As2BaCoNi in I-4m2; PW91 (remark: doubtful: it includes the strain energy of another functional's geometry); formation energy: -0.6 eV per atom